O3-type NaCrS<sub>2</sub>, S-site Br, 1 in every 14 substituted; AM05; net spin moment of the cell 22 μB; largest spin moment on one atom 3.290 μB
(110) B3 AlP surface, film thickness 7.8 Å; LDA; ionization potential 6.1 eV
WGeSi [I4mm]; PBEsol; elastic constant C13 103.2 GPa; elastic constant C33 458.5 GPa; elastic constant C44 177.8 GPa
ScHf<sub>3</sub>Al<sub>12</sub> [P4mm], neutral missing Hf atom (site 2 of 3), 32-atom cell, chemical potentials of the pure elements; PBE; formation energy 2.3 eV